First-principles data

* weissbergite (TlSbS2) (space group P-1): DFT-HSE06 calculated least direct gap 2.09 eV, calculated band gap with spin-orbit coupling 2.00 eV; vs lab value: smallest direct gap = 1.69 eV (300 K, reflectivity), band gap = 1.67 eV (direct)